Calculations on Ca on Ge's site in Ge4SeS3 (space group P-1) (an ordered alloy, on the 2i site with 3 S neighbours at a mean 2.44 Å) with HSE yield a distance from the Ca atom to its nearest neighbour, S (charge 0) of 2.77 Å and a displacement of the Ca atom from the lattice site (charge 0) of 0.39 Å.